DFT results

## BaEu2NiO5 in Immm, La substituting for Ba, 1 in 4
r2SCAN results
remark: doubtful: it includes the strain energy of another functional's geometry
substitution energy: -1.9 eV

## trigonal Sn3PtS3Se5 in P3m1, #156, substitutional Bi impurity at the Pt site, 1-in-4 replacement
r2SCAN+rVV10 results
substitution energy: 1.1 eV

## cubic Sc-Ta-Ru-Ir compound ScTaRuIr in F-43m, #216, substitutional Zr impurity at the Ta site, 1-in-8 replacement
rMS-RPBEl results
remark: doubtful: it includes the strain energy of another functional's geometry
substitution energy: -0.9 eV

## triclinic tantalum molybdenum selenide TaMo4Se10 in P1, #1, substitutional W impurity at the Mo site (site 3 of 4), 1-in-8 replacement
PBEsol results
remark: doubtful: it includes the strain energy of another functional's geometry
substitution energy: 0.3 eV

## monoclinic Ta2CrS5Se in Cm, #8, substitutional P impurity at the Se site, 1-in-4 replacement
HSE06+D3(BJ) results
remark: doubtful: the cell isn't fully relaxed
substitution energy: 1.5 eV

## tetragonal Hf-Fe-Ni compound Hf3Fe2Ni in P4/mmm, #123, substitutional Pt impurity at the Ni site, 1-in-4 replacement
HSE06 results
substitution energy: -1.5 eV

## trigonal tantalum nitride Ta2N in P-31m, #162, substitutional Sr impurity at the Ta site, 1-in-18 replacement
rMS-RPBEl results
remark: doubtful: it includes the strain energy of another functional's geometry
substitution energy: 3.8 eV

## Ti5In3 in Cmmm, Sn substituting for In (next to 4 In and 8 Ti), 1 in 12
PET-OMat-S (machine-learned potential) results
substitution energy: -0.3 eV

## infinite-layer SrCuO2 in P4/mmm, #123, substitutional Ge impurity at the Cu site, 1-in-8 replacement
PBEsol results
remark: doubtful
substitution energy: -1.6 eV

## orthorhombic In3GaAs2Sb2 in Pmm2, #25, substitutional Bi impurity at the Sb site, 1-in-8 replacement
vdW-DF2 results
remark: doubtful: it includes the strain energy of another functional's geometry
substitution energy: 0.3 eV

## triclinic hafnium tantalum niobium carbide Hf3Ta2NbC6 in P-1, #2, substitutional B impurity at the C site (next to 3 Hf, 2 Nb and 1 Ta), 1-in-12 replacement
OFR2 results
remark: doubtful: it includes the strain energy of another functional's geometry
substitution energy: 0.6 eV

## chalcopyrite CdSnAs2 in I-42d, #122, substitutional Cu impurity at the Cd site, 1-in-8 replacement
vdW-DF-cx results
remark: doubtful: it includes the strain energy of another functional's geometry
substitution energy: 0.6 eV

## Li6UO6 in R-3m, Cl substituting for O, 1 in 24
SevenNet-l3i5+D3(BJ) (machine-learned potential) results
substitution energy: 1.6 eV

## tetragonal barium copper arsenide BaCuAs in I41md, #109, substitutional Sb impurity at the As site, 1-in-10 replacement
PET-OMAD-S (machine-learned potential) results
substitution energy: 0.3 eV

## cubic Ti-Ir-Co-Al compound TiIrCoAl in F-43m, #216, substitutional Ni impurity at the Ir site, 1-in-8 replacement
SevenNet-l3i5 (machine-learned potential) results
substitution energy: 0.3 eV

## hexagonal Fe6BGe2 in P-62m, #189, substitutional Sb impurity at the Ge site, 1-in-6 replacement
HSE06 results
remark: doubtful: it includes the strain energy of another functional's geometry
substitution energy: 1.2 eV